First-principles data

Crystal & Symmetry & System & Theory & Remark & Result \\
\hline
decomposition of surface-bound HCHO to surface-bound HCO and H on Ru(0001) with 2.9 coadsorbed CH$_2$CHCH$_2$ per nm² & - & surface cell area 1.02 nm² & harmonic transition-state theory on r²SCAN+rVV10//rev-vdW-DF2 & the same calculation in rev-vdW-DF2 missed its lab check on clean surfaces' barriers; an adsorbed state may be short-lived & log10 of the reverse reaction rate per site in s⁻¹ at unit coverages and 300 °C 7.9 \\
GaP & F-43m & recoiling P atom, bonded to 4 Ga, 144-atom cell at 0 K, kicked along [0.17 -1 0.01], 48° from pointing at a bonded neighbour, on a line that passes 1.6 Å from the Ga atom 4.2 Å ahead, one trajectory after a recoil of 17.2 eV & r²SCAN & not checked against measurements & total formation energy of the relaxed residual defects 7.84 eV \\
reaction Ti(N(CH3)2)3(Cp)* → Ti(N(CH3)2)3* + (Cp)* on Si-terminated C54-TiSi2(111) precovered with 4.4 I per nm² & - & surface cell area 1.82 nm² & r²SCAN+rVV10//rev-vdW-DF2 & the same calculation in rev-vdW-DF2 missed its lab check on clean surfaces' barriers; the layer rearranges into a higher form than its reference, and a lower one may exist; only an estimate, as no saddle converged; it binds differently on the clean surface & change in transition-state energy from the clean surface, with both energies relative to the gas 1.14 eV \\
InGaZnO$_4$ (indium gallium zinc oxide) & No. 10 & native oxygen interstitial next to an aluminum-on-gallium substitution, ordered-cation model, N↑ − N↓ equivalent to 1 μB at q = -1 and 0 μB at q = -2, q = -2 not in its lowest-energy configuration but a metastable one & r²SCAN + one-dimensional multiphonon theory with HSE06 coupling & one charge is never the lowest (negative U); the pair isn't bound at some charges; one vibration describes it poorly; from an extrapolated curve; other routes probably dominate; such values missed their lab check badly, and real capture can be far faster & hole capture cross-section σ$_p$ at 300 K via direct multiphonon emission, defect charge q = -2 before capture 6.2e-15 cm² \\
α-quartz GeO$_2$ & - & hydrogen interstitial next to a fluorine-on-oxygen substitution, charge 0, C1 symmetry, local vibrational mode: the highest of 3, mainly a stretch of Ge-H & r²SCAN & - & harmonic wavenumber ν̃ 2345 1/cm; harmonic vibrational frequency of the deuterated defect (H → D) 1669 1/cm \\
gaseous PtBr2(CO)2 & - & name: dibromodicarbonylplatinum & binary-encounter-Bethe (BEB) theory on G0W0 levels//ωB97X-D3(BJ) & not checked against measurements & total electron-impact ionization cross section Q$_{ion}$(70 eV) 20.3 Å²; total electron-impact ionization cross section Q$_{ion}$(100 eV) 19.7 Å²; total electron-impact ionization cross section Q$_{ion}$(200 eV) 15.7 Å²; total electron-impact ionization cross section Q$_{ion}$(500 eV) 9.30 Å²; total electron-impact ionization cross section Q$_{ion}$(1000 eV) 5.66 Å² \\
gas-phase dissociative electron attachment e⁻ + NbO(OH)(OiPr)2 → NbO(OH)(OiPr) + OiPr⁻ & - & - & B2GP-PLYP-D3(BJ)//ωB97X-D3(BJ) & not checked against measurements & thermodynamic threshold energy at 0 K 3.09 eV \\
wurtzite ZnO with Al on 12.5% of the cation sites and compensating vacancies on 6.25% of the cation sites & - & stress-free, one quasi-random Zn39Al6O48 cell, lowest unconstrained path found for polarization reversal in 48 formula units & r²SCAN+rVV10 & not checked against measurements & polarization reversal barrier 36.6 meV per formula unit \\
amorphous In-Ga-O with In:Ga = 1:5 & - & O atom (bonded to 3 Ga at 1.88 to 1.95 Å), pristine, quenched model 6 & r²SCAN & such values missed their lab check; a learned potential made the glass & C_Q (e²qQ/h) of ¹⁷O 6.08 MHz; quadrupolar asymmetry 0.12 \\
α-GaN & - & tungsten-on-gallium substitution, charge state +1, 2 unpaired electrons, free-carrier scattering neglected, directionally averaged & PBEsol (partly with r²SCAN force constants) + T-matrix and Boltzmann transport & the same calculation in r2SCAN missed its lab check on dopants that give free carriers; the defect's scattering is probably a little low; leaves out scattering by the defect's spin or reorientation; from a small supercell, whose images affect the defect strongly & lattice thermal conductivity at 300 K for a defect concentration of 1 × 10¹⁷ cm⁻³ 223 W/m·K; lattice thermal conductivity at 300 K for a defect concentration of 1 × 10¹⁸ cm⁻³ 215 W/m·K; lattice heat conductivity for 1 × 10¹⁹ defects per cubic centimeter at 300 K 174 W/m·K; lattice thermal conductivity κ$_L$ (300 K, 1e20 defects/cm³) 87.5 W/m·K; phonon thermal conductivity at 300 K and a defect density of 1 × 10²¹ cm⁻³ 28.0 W/m·K \\
Be on Pd's site in amorphous Pd80Si20 & - & mean over sites & PBEsol on r²SCAN geometries & the same calculation in r2SCAN missed its lab check; a learned potential made the glass; some hops differ from the host atom's; only 2 sites gave a value; sites were chosen for an easy hop of the host's atom & activation energy offset from palladium self-diffusion by vacancy hopping (migration energy difference minus vacancy binding energy) -0.03 eV \\
H migration at W(100) (toward the bulk) & - & H areal density 1.2 × 10¹⁴ cm⁻², depth 0–2.15 Å → 2.15–4.3 Å, lowest-energy subsurface site in each range, w/o tunneling & RPBE + harmonic transition-state theory on rescaled rev-vdW-DF2 geometries and vibrations & the same calculation in rev-vdW-DF2 missed its lab check & log₁₀[k(200 °C)/s⁻¹] 9.0; log₁₀[k(300 °C)/s⁻¹] 9.7; log₁₀[k(400 °C)/s⁻¹] 10.3 \\
c-Si & - & chromium interstitial next to substitutional zinc, total spin moment of 3 μB in the +1 charge state and 4 μB in the 0 charge state & DD-r²SCAN & - & mass-weighted lattice relaxation ΔQ between the +1 and 0 charge states 1.26 amu^½ Å; largest atomic displacement between the +1 and 0 charge states 0.08 Å \\
MoS$_2$ (molybdenum sulfide) & No. 194 & 2H structure, (0001)[1$\bar{1}$00] shear strain applied, other strain components free to relax & r²SCAN+rVV10 & - & strain perpendicular to the slip plane at a shear strain of 1.4% 0.0 %; strain perpendicular to the slip plane at a shear strain of 2.4% 0.1 %; strain perpendicular to the slip plane at a shear strain of 3% 0.2 %; strain perpendicular to the slip plane at a shear strain of 3.5% 0.2 %; strain perpendicular to the slip plane at a shear strain of 4.4% 0.4 %; strain perpendicular to the slip plane at a shear strain of 5.2% 0.6 % \\
zincblende GaAs & No. 216 & manganese-on-gallium substitution, charge -1, spin 5/2, about Td symmetry, nucleus: As with 3 Ga at 2.42 Å and 1 Mn at 2.51 Å, 2.51 Å from the atom with the most spin, mean of 4 alike & HSE & the isotropic part lacks core polarization; in a test radical the isotropic part was over 25% off the all-electron value & ⁷⁵As principal hyperfine coupling constant of smallest magnitude 0.55 MHz; ⁷⁵As principal hyperfine coupling constant of intermediate magnitude 3.85 MHz; arsenic-75 hyperfine tensor eigenvalue with the largest absolute value 3.85 MHz \\
sinoite (Si$_2$N$_2$O) & - & manganese-on-silicon substitution, charge -2, spin 5/2, about C1 symmetry, nucleus: Si with 1 O at 1.56 Å and 3 N at 1.75 Å, 3.13 Å from the atom with the most spin & HSE & the isotropic part lacks core polarization & eigenvalue of A(²⁹Si) closest to zero -4.37 MHz; ²⁹Si principal hyperfine coupling constant (intermediate in magnitude) -4.41 MHz; ²⁹Si principal hyperfine coupling constant of largest magnitude -5.94 MHz \\
short-circuited Ni(001)/wurtzite AlN(0001)/Ni(001) capacitor & - & 8 cation layers thick, fcc Ni strained to match the film, abrupt interfaces, single domain & r²SCAN+rVV10 & not checked against measurements & average out-of-plane polar cation–anion displacement in the bulk 0.59 Å \\
(111)-oriented β-PbF$_2$ surface & - & reaction Pb* + CO(g) → Pb(CO)* at a top Pb atom (originally bonded to 7 F), 1.35 nm² surface cell & ωB97M-V//r²SCAN+rVV10 & not checked against measurements; a state may be metastable & reaction energy for uptake of the ligand 1.23 eV \\
interstitial carbon close to the interface of Al$_2$O$_3$ with the (0001) face of 4H-SiC & - & interface 2, 4H-SiC (000$\bar{1}$) (C face)/amorphous Al$_2$O$_3$, d = 1.7 Å into the Al$_2$O$_3$, in the 0 charge state bonded to 1 Al + 2 O, in the -4 charge state to 2 Al + 1 O & HSE & one site in one model; involves a charge that breaks a bond of the interface's own; the defect moves or rebonds away from this site; this method missed its lab check & C$\bar{1}$3 Fermi-contact coupling constant of the atom with the highest spin density, charge state -3 31.3 MHz \\
antiparallel (AP) GaSe-type AlS on PtS$_2$, stacked AbC AccA from bottom to top & - & site order bottom to top, uppercase = anion, coherently strained layers & HSE06-D3(BJ) on r²SCAN+rVV10 geometries & not checked against measurements & electrostatic potential difference (vacuum above minus vacuum below) 149.4 mV \\
bare (0001)-oriented cobalt surface & - & Cl atom (in Cl3OW; bonded to W, and to Co of the surface) of reacted WOCl4 (split into Cl3OW (on Co) and Cl (on Co)), adsorbed at an areal density of 1.19/nm² & r²SCAN+rVV10 & other products may be lower & r(Cl-W) 2.38 Å; distance from adsorbate Cl to the bonded surface Co atom 2.35 Å; height along the surface normal, measured from the adsorbate-free slab's topmost heavy atom 2.5 Å \\
m-HfO$_2$ & - & tungsten-on-hafnium substitution next to a tin-on-hafnium substitution, charge -1, spin 1/2, about C1 symmetry, nucleus: W with 7 O at 2.03 to 2.18 Å, part of the defect and with the most spin & DD-PBE0 on HSE06 geometries & transition-metal guests' couplings missed their lab check; this charge is never the stable one; may be spin-contaminated; much of the isotropic part may be the PAW potential's error; the PAW potential made test molecules' isotropic parts too large; the orbital term is left out, and may be large; the isotropic part lacks core polarization & ¹⁸³W isotropic hyperfine coupling constant -375 MHz \\
Al$_3$O$_3$N glass & - & one N2 molecule, at one cell's bottleneck, in a ring of 5 Al, 1 N and 4 O atoms, centred 1.27 Å from the nearest atom of the undisturbed glass, closest contact N to Al 2.04 Å & r²SCAN on r²SCAN+rVV10 geometries & not checked against measurements; a learned potential made the glass; bonds of the glass change; for the intact gas, which may also react with the glass; the gas is partly an ion, which semilocal DFT favours; one of the path's saddles is unconfirmed, so the barrier may be too low; a lower path may be missing & permeation activation energy E$_P$ (maximum along the most favorable pathway through the glass, measured from the free gas) 5.63 eV; diffusion energy barrier ΔE$_{diff}$ (top of the easiest pathway through the glass, with the lowest-energy site as zero) 3.03 eV \\
bare α-quartz SiO$_2$(0001) reconstructed into surface Si–O–Si bridges & - & etch step (*O)2SiF2 + HF(g) + NH3(g) → (*O)SiF3 + *OH + NH3(g) (HF breaking the Si-O back bond, with NH3 as the proton's relay; once the site has reacted with 2 HF), 1.44 nm² surface cell & HSE06-D3(BJ)//r²SCAN+rVV10 with a ωB97M-V cluster correction & not checked against measurements; a better way to the gas may need less & E$_{des}$ of the gaseous product 0.72 eV \\
clean TiO$_2$ anatase (101) & - & reaction AlMe2* → AlMe* + Me* (further dissociation; following AlMe3 → AlMe2* + Me*; the grafted Al is bonded to two O of the surface), 1.16 nm² surface cell & ωB97M-V//r²SCAN+rVV10 & not checked against measurements & activation barrier 0.56 eV; reverse barrier height E$_b$,rev 0.11 eV \\
SiF$_3$-NHCH$_3$ (solvent: water) & - & unreacted, with the bond to be attacked shown as a dash & ωB97M-V/SMD//B3LYP-D4 & - & WBI of the Si–N bond to the leaving group 0.89; partial charge on the central Si from IAO population analysis 2.08 e; leaving N atom charge (IAO) -0.91 e; HOMO energy level (E$_{HOMO}$) -9.917 eV; E(LUMO) (may correspond to a diffuse state) 0.813 eV \\
cubic In$_2$O$_3$ & - & nitrogen interstitial, total spin moment of 0 μB in the +3 charge state and 1 μB in the +2 charge state & r²SCAN & a lower electronic state was found; one vibration describes it poorly; from an extrapolated curve; such values missed their lab check & Huang–Rhys factor on the q = +2 potential energy surface, starting from the q = +3 structure 56 \\
nitrogen at a coherent Σ3 (111)[1$\bar{1}$0] twin boundary in face-centered cubic iridium & - & interstitial site, solute coverage 5.21 atoms/nm² & r²SCAN + Landauer transport & this method missed its lab check on pure metals' clean boundaries; may not be converged & added area-specific resistance vs. the undoped boundary 0.42 fΩ m²; ASR (area-specific resistance) 0.518 fΩ m²; average electron reflection coefficient 49.5 %; Landauer conductance per unit cross-sectional area 0.9561 ×10¹⁵ S/m² \\
Mg/1T-HfS$_2$ monolayer (single adatom) & - & - & HSE06//r²SCAN+rVV10 & the same calculation in r2SCAN+rVV10 missed its lab check on barriers; the program warned about an electronic state; may depend on the cell and k-mesh & E$_d$ (hopping, easiest direction) 0.316 eV \\
HfZrO4 & Pc & Si on Hf's site next to a vacancy of O, on the O site with 2 Hf + 2 Zr neighbours at a mean 2.19 Å, net spin 1 μB at charge +1 and 0 μB at charge 0, in a metastable form at charge 0 & HISS & one charge is never the lowest (negative U); such values missed their lab check & E(q = +1, R$_{eq}$ of q = 0) − E(q = +1, R$_{eq}$ of q = +1) 0.98 eV; Huang–Rhys factor on the q = +1 potential energy surface, starting from the q = 0 structure 24; effective harmonic phonon energy of the q = +1 potential energy curve in the +1/0 configuration coordinate diagram 33 meV; E(q = 0, R$_{eq}$ of q = +1) − E(q = 0, R$_{eq}$ of q = 0) 0.92 eV; Huang–Rhys factor on the q = 0 potential energy surface, starting from the q = +1 structure 23; effective harmonic phonon energy of the q = 0 potential energy curve in the +1/0 configuration coordinate diagram 32 meV \\
aqueous-phase reaction of H2O with SiH(SiH$_3$)$_2$-SiH$_3$ (Si cluster model) that breaks the Si-Si bond & - & 6 additional explicit water molecules, pure water, associative pathway, not the lowest one found & LC-ωPBE-D3(BJ)/SMD//B3LYP-D4 & this method missed its lab check & ΔG‡ at 25 °C (maximum rise in G from the reactants or any prior minimum) 151.1 kJ/mol \\
rhodium adatom on rhodium(100) & - & - & r²SCAN+rVV10//rev-vdW-DF2 & the same calculation in rev-vdW-DF2 missed its lab check & formation energy relative to Rh(s) 0.84 eV \\